First-principles data

We ran PET-OMat-S (machine-learned potential) on Co8LiZn3Ge4 (No. 139) and found that its cell volume per atom is 11.9 Å3/atom. We ran LDA on MgZn2V2O8 (No. 12) and found that its cell volume per atom is 10.7 Å3/atom. We ran r2SCAN on ordered CdS0.2Se0.8 (No. 82) and found that its cell volume per atom is 28.1 Å3/atom. When ordered SnSe0.625S0.375 (No. 1) is calculated with r²SCAN+rVV10, the cell volume per atom is 26.3 Å3/atom. When RhCu5 (No. 155) is calculated with MACE-MPA-0 (machine-learned potential), the cell volume per atom is 12.5 Å3/atom. We ran r2SCAN on Ti4Co (No. 87) and found that its cell volume per atom is 15.3 Å3/atom. When Ti2Se3 (P21/m) is calculated with PBEsol, the cell volume per atom is 19.4 Å3/atom. When Hf2Zr2C (C2/m) is calculated with HSE06, the cell volume per atom is 19.3 Å3/atom.